Computed values

IGZO (P2/m, no. 10), H in an interstitial position (Hᵢ), Ga and Zn ordered in rows, charge +1, atom: O with 1 H at 0.97 Å, 1 Ga at 1.94 Å and 2 Zn at 2.08 to 2.09 Å, 1.0 Å from the defect by DFT-r2SCAN → Bader charge of O (ground state) -1.31 e, change in the Bader charge of O (from the perfect crystal) -0.01 e